Within DD-PBE0 on HSE06 geometries, Ta on the Zr site next to Cl on the O site in monoclinic zirconia (charge 0, spin 1, on the O site with 3 Zr at a mean 2.09 Å, about C1 symmetry, nucleus: Cl with 1 Ta at 2.36 Å, 2 Zr at 2.44 to 2.61 Å and 3 O at 2.65 to 2.71 Å, part of the defect, 2.36 Å from the atom with the most spin) (remark: the sign means little, as η is near 1) is found to have a ³⁵Cl quadrupole coupling constant of 11.4 MHz.
Fe on the Ga site next to Cl on the O site in beta-gallium oxide (charge +1, spin 5/2, on the O site with 3 Ga at a mean 1.91 Å and the Ga site with 6 O at a mean 2.00 Å, about C1 symmetry, nucleus: Cl with 2 Ga at 2.27 to 2.40 Å and 1 Fe at 2.40 Å, part of the defect, 2.4 Å from the atom with the most spin) was studied in DD-PBE0 on HSE06 geometries, where its ³⁵Cl quadrupole coupling constant equals -14.9 MHz and its atomic spin population (Voronoi partitioning) equals 0.060 electrons.